When Ti5VGa3 in P63/mcm is calculated with r²SCAN, the Ti 3d electron count per atom (filled states) is 2.9, the barycentre of the filled part of the Ti 3d band referenced to the Fermi energy is -1.45 eV, the V 3d electron count per atom (filled states) is 3.8, the barycentre of the filled part of the V 3d band referenced to the Fermi energy is -1.66 eV, the Ga 4s electron count per atom (filled states) is 1.2 and the barycentre of the filled part of the Ga 4s band referenced to the Fermi energy is -6.91 eV.

We ran r²SCAN on TlSc(SeO4)2 in C2/m and found that its Tl 6s electron count per atom (filled states) is 2.0, its occupied Tl 6s band centre relative to the VBM is -1.63 eV, its Tl 6p electron count per atom (filled states) is 0.4, its occupied Tl 6p band centre relative to the VBM is -2.50 eV, its Sc 3d electron count per atom (filled states) is 1.1 and its occupied Sc 3d band centre relative to the VBM is -3.32 eV.

We ran r²SCAN on Y5Sn3S in P63/mcm and found that its Y 4d electron count per atom (filled states) is 2.0, its barycentre of the filled part of the Y 4d band referenced to the Fermi energy is -2.42 eV, its Sn 5s electron count per atom (filled states) is 1.4, its barycentre of the filled part of the Sn 5s band referenced to the Fermi energy is -7.54 eV, its Sn 5p electron count per atom (filled states) is 3.2 and its barycentre of the filled part of the Sn 5p band referenced to the Fermi energy is -2.12 eV.

When AmH₅NO₁₀P₃ in #2 is calculated with r2SCAN+rVV10, the Am 5f electron count per atom (filled states) is 6.2, the occupied Am 5f band centre relative to the VBM is -0.41 eV, the P 3p electron count per atom (filled states) is 1.0, the occupied P 3p band centre relative to the VBM is -6.99 eV, the O 2p electron count per atom (filled states) is 4.9 and the occupied O 2p band centre relative to the VBM is -4.67 eV.

When RaAt2 in Fm-3m is calculated with r2SCAN+rVV10, the At 6p electron count per atom (filled states) is 5.7 and the occupied At 6p band centre relative to the VBM is -1.22 eV.

We ran r2SCAN+rVV10 on LiMnRbSe₂ in #119 and found that its Rb 4p electron count per atom (filled states) is 6.0, its occupied Rb 4p band centre relative to the VBM is -10.96 eV, its Mn 3d electron count per atom (filled states) is 5.4, its occupied Mn 3d band centre relative to the VBM is -2.53 eV, its Se 4p electron count per atom (filled states) is 5.2 and its occupied Se 4p band centre relative to the VBM is -2.16 eV.

When NiSnY in #62 is calculated with r²SCAN, the Y 4d electron count per atom (filled states) is 2.1, the barycentre of the filled part of the Y 4d band referenced to the Fermi energy is -2.29 eV, the Ni 3d electron count per atom (filled states) is 8.9, the barycentre of the filled part of the Ni 3d band referenced to the Fermi energy is -1.67 eV, the Sn 5s electron count per atom (filled states) is 1.3 and the barycentre of the filled part of the Sn 5s band referenced to the Fermi energy is -7.86 eV.

We ran r²SCAN on Au₅MgY₄ in #123 and found that its Y 4d electron count per atom (filled states) is 2.2, its barycentre of the filled part of the Y 4d band referenced to the Fermi energy is -2.69 eV, its Au 5d electron count per atom (filled states) is 9.6 and its barycentre of the filled part of the Au 5d band referenced to the Fermi energy is -5.05 eV.

When La₄Sb₂SnTe in #119 is calculated with r2SCAN+rVV10, the La 5d electron count per atom (filled states) is 2.0, the barycentre of the filled part of the La 5d band referenced to the Fermi energy is -2.12 eV, the La 4f electron count per atom (filled states) is 0.1, the barycentre of the filled part of the La 4f band referenced to the Fermi energy is -1.45 eV, the Sn 5s electron count per atom (filled states) is 1.4 and the barycentre of the filled part of the Sn 5s band referenced to the Fermi energy is -6.46 eV.

We ran r²SCAN on Ag₅La₄Ni₂ in #10 and found that its La 5d electron count per atom (filled states) is 2.3, its barycentre of the filled part of the La 5d band referenced to the Fermi energy is -2.11 eV, its La 4f electron count per atom (filled states) is 0.2, its barycentre of the filled part of the La 4f band referenced to the Fermi energy is -1.91 eV, its Ni 3d electron count per atom (filled states) is 8.9 and its barycentre of the filled part of the Ni 3d band referenced to the Fermi energy is -1.86 eV.

When CuSe₃SrTm in #63 is calculated with r²SCAN, the Tm 5d electron count per atom (filled states) is 1.9, the Cu 3d electron count per atom (filled states) is 9.8, the occupied Cu 3d band centre relative to the VBM is -1.94 eV, the Se 4p electron count per atom (filled states) is 5.0 and the occupied Se 4p band centre relative to the VBM is -2.89 eV.

We ran r²SCAN on InNi₉Sb₂ in #123 and found that its Ni 3d electron count per atom (filled states) is 8.9, its barycentre of the filled part of the Ni 3d band referenced to the Fermi energy is -1.91 eV, its In 5s electron count per atom (filled states) is 1.3, its barycentre of the filled part of the In 5s band referenced to the Fermi energy is -6.78 eV, its In 5p electron count per atom (filled states) is 2.5 and its barycentre of the filled part of the In 5p band referenced to the Fermi energy is -4.13 eV.

We ran r²SCAN on Cr₂GeMnN in #25 and found that its Cr 3d electron count per atom (filled states) is 4.9, its barycentre of the filled part of the Cr 3d band referenced to the Fermi energy is -2.48 eV, its Mn 3d electron count per atom (filled states) is 5.5, its barycentre of the filled part of the Mn 3d band referenced to the Fermi energy is -3.27 eV, its Ge 4s electron count per atom (filled states) is 1.5 and its barycentre of the filled part of the Ge 4s band referenced to the Fermi energy is -9.35 eV.

When Bi₅CuS₈ in #216 is calculated with r2SCAN+rVV10, the Bi 6s electron count per atom (filled states) is 2.0, the occupied Bi 6s band centre relative to the VBM is -10.21 eV, the Bi 6p electron count per atom (filled states) is 2.2, the Cu 3d electron count per atom (filled states) is 9.7, the occupied Cu 3d band centre relative to the VBM is -1.10 eV and the S 3p electron count per atom (filled states) is 4.7.

We ran r²SCAN on NbRh₆Sc in #187 and found that its Sc 3d electron count per atom (filled states) is 1.8, its barycentre of the filled part of the Sc 3d band referenced to the Fermi energy is -2.64 eV, its Nb 4d electron count per atom (filled states) is 4.0, its barycentre of the filled part of the Nb 4d band referenced to the Fermi energy is -3.04 eV, its Rh 4d electron count per atom (filled states) is 8.2 and its barycentre of the filled part of the Rh 4d band referenced to the Fermi energy is -2.84 eV.

We ran r²SCAN on GaGe₃La₂Pd₄ in #115 and found that its La 5d electron count per atom (filled states) is 2.1, its barycentre of the filled part of the La 5d band referenced to the Fermi energy is -2.43 eV, its La 4f electron count per atom (filled states) is 0.2, its barycentre of the filled part of the La 4f band referenced to the Fermi energy is -1.96 eV, its Pd 4d electron count per atom (filled states) is 9.2 and its barycentre of the filled part of the Pd 4d band referenced to the Fermi energy is -3.58 eV.

When C₁₅H₉BrClN₂O₃Re in #2 is calculated with r2SCAN+rVV10, the N 2p electron count per atom (filled states) is 3.5, the occupied N 2p band centre relative to the VBM is -5.38 eV, the H 1s electron count per atom (filled states) is 0.7, the occupied H 1s band centre relative to the VBM is -6.24 eV, the Re 5d electron count per atom (filled states) is 5.7 and the occupied Re 5d band centre relative to the VBM is -2.28 eV.

When AgGaZn₂ in #160 is calculated with r²SCAN, the Ag 4d electron count per atom (filled states) is 9.9, the barycentre of the filled part of the Ag 4d band referenced to the Fermi energy is -5.36 eV, the Zn 3d electron count per atom (filled states) is 10, the barycentre of the filled part of the Zn 3d band referenced to the Fermi energy is -7.84 eV, the Ga 4s electron count per atom (filled states) is 1.4 and the barycentre of the filled part of the Ga 4s band referenced to the Fermi energy is -6.00 eV.

We ran r²SCAN on AuPt₂Ti in #59 and found that its Ti 3d electron count per atom (filled states) is 2.8, its barycentre of the filled part of the Ti 3d band referenced to the Fermi energy is -2.54 eV, its Pt 5d electron count per atom (filled states) is 9.0, its barycentre of the filled part of the Pt 5d band referenced to the Fermi energy is -3.46 eV, its Au 5d electron count per atom (filled states) is 9.6 and its barycentre of the filled part of the Au 5d band referenced to the Fermi energy is -5.10 eV.

When Ga₂Pt₅Sr in #71 is calculated with r²SCAN, the Pt 5d electron count per atom (filled states) is 9.1, the barycentre of the filled part of the Pt 5d band referenced to the Fermi energy is -3.22 eV, the Ga 4s electron count per atom (filled states) is 1.3, the barycentre of the filled part of the Ga 4s band referenced to the Fermi energy is -7.19 eV, the Ga 4p electron count per atom (filled states) is 2.2 and the barycentre of the filled part of the Ga 4p band referenced to the Fermi energy is -4.18 eV.

When As₃La₂NbRh₄ in #115 is calculated with r²SCAN, the La 5d electron count per atom (filled states) is 2.2, the barycentre of the filled part of the La 5d band referenced to the Fermi energy is -2.73 eV, the La 4f electron count per atom (filled states) is 0.2, the barycentre of the filled part of the La 4f band referenced to the Fermi energy is -1.96 eV, the Nb 4d electron count per atom (filled states) is 4.2 and the barycentre of the filled part of the Nb 4d band referenced to the Fermi energy is -2.65 eV.

We ran r²SCAN on B₂InMgO₆ in #148 and found that its In 5s electron count per atom (filled states) is 0.5, its barycentre of the filled part of the In 5s band referenced to the Fermi energy is -5.48 eV, its In 5p electron count per atom (filled states) is 0.7, its barycentre of the filled part of the In 5p band referenced to the Fermi energy is -3.94 eV, its B 2p electron count per atom (filled states) is 1.0 and its barycentre of the filled part of the B 2p band referenced to the Fermi energy is -4.31 eV.

When NiO₆Sr₂Te in #87 is calculated with r2SCAN+U, the Ni 3d electron count per atom (filled states) is 8.2, the occupied Ni 3d band centre relative to the VBM is -2.53 eV, the Te 5s electron count per atom (filled states) is 0.7, the occupied Te 5s band centre relative to the VBM is -9.26 eV, the Te 5p electron count per atom (filled states) is 1.2 and the occupied Te 5p band centre relative to the VBM is -5.33 eV.

When B₆Ti₅ in #65 is calculated with r²SCAN, the Ti 3d electron count per atom (filled states) is 2.8, the barycentre of the filled part of the Ti 3d band referenced to the Fermi energy is -1.94 eV, the B 2p electron count per atom (filled states) is 2.6 and the barycentre of the filled part of the B 2p band referenced to the Fermi energy is -3.82 eV.

When NbRh₃Ta₂ in #51 is calculated with r²SCAN, the Ta 5d electron count per atom (filled states) is 3.9, the barycentre of the filled part of the Ta 5d band referenced to the Fermi energy is -2.63 eV, the Nb 4d electron count per atom (filled states) is 4.1, the barycentre of the filled part of the Nb 4d band referenced to the Fermi energy is -2.50 eV, the Rh 4d electron count per atom (filled states) is 8.2 and the barycentre of the filled part of the Rh 4d band referenced to the Fermi energy is -3.14 eV.

We ran r²SCAN on SbTi₂ in #139 and found that its Ti 3d electron count per atom (filled states) is 3.0, its barycentre of the filled part of the Ti 3d band referenced to the Fermi energy is -1.58 eV, its Sb 5s electron count per atom (filled states) is 1.5, its barycentre of the filled part of the Sb 5s band referenced to the Fermi energy is -10.52 eV, its Sb 5p electron count per atom (filled states) is 3.8 and its barycentre of the filled part of the Sb 5p band referenced to the Fermi energy is -3.88 eV.

When Co₂NiO₂₄P₆Ti₃ in #146 is calculated with r2SCAN+U, the P 3p electron count per atom (filled states) is 1.0, the occupied P 3p band centre relative to the VBM is -5.64 eV, the O 2p electron count per atom (filled states) is 5.0 and the occupied O 2p band centre relative to the VBM is -3.43 eV.

We ran r²SCAN on Ga₂In₃Y₂ in #65 and found that its Ga 4s electron count per atom (filled states) is 1.0, its barycentre of the filled part of the Ga 4s band referenced to the Fermi energy is -7.07 eV, its Ga 4p electron count per atom (filled states) is 2.4 and its barycentre of the filled part of the Ga 4p band referenced to the Fermi energy is -2.76 eV.

When Br₄KTl₂ in #10 is calculated with r2SCAN+rVV10, the K 3p electron count per atom (filled states) is 6.0, the occupied K 3p band centre relative to the VBM is -12.85 eV, the Tl 6s electron count per atom (filled states) is 1.8, the occupied Tl 6s band centre relative to the VBM is -4.21 eV, the Tl 6p electron count per atom (filled states) is 0.9 and the Br 4p electron count per atom (filled states) is 5.4.

We ran r²SCAN on IrLaP₂Rh in #129 and found that its La 5d electron count per atom (filled states) is 2.3, its barycentre of the filled part of the La 5d band referenced to the Fermi energy is -3.22 eV, its La 4f electron count per atom (filled states) is 0.2, its barycentre of the filled part of the La 4f band referenced to the Fermi energy is -2.20 eV, its Rh 4d electron count per atom (filled states) is 8.3 and its barycentre of the filled part of the Rh 4d band referenced to the Fermi energy is -3.01 eV.

We ran r²SCAN on Ca₆Cu₂Ga in #71 and found that its Cu 3d electron count per atom (filled states) is 9.9, its barycentre of the filled part of the Cu 3d band referenced to the Fermi energy is -3.03 eV, its Ga 4s electron count per atom (filled states) is 1.7, its barycentre of the filled part of the Ga 4s band referenced to the Fermi energy is -5.55 eV, its Ga 4p electron count per atom (filled states) is 3.6 and its barycentre of the filled part of the Ga 4p band referenced to the Fermi energy is -1.02 eV.

We ran r²SCAN on CoGa₈Ho₂ in #123 and found that its Ho 5d electron count per atom (filled states) is 2.6, its barycentre of the filled part of the Ho 5d band referenced to the Fermi energy is -2.98 eV, its Co 3d electron count per atom (filled states) is 8.0, its barycentre of the filled part of the Co 3d band referenced to the Fermi energy is -1.83 eV, its Ga 4s electron count per atom (filled states) is 1.1 and its barycentre of the filled part of the Ga 4s band referenced to the Fermi energy is -6.49 eV.